Calculated properties

NdCrS₃ (Pnma) | r2SCAN | single-crystal elastic constant C11: 129 GPa | single-crystal elastic constant C12: 58.9 GPa | single-crystal elastic constant C13: 74.7 GPa | single-crystal elastic constant C22: 182 GPa | single-crystal elastic constant C23: 51.3 GPa | single-crystal elastic constant C33: 173 GPa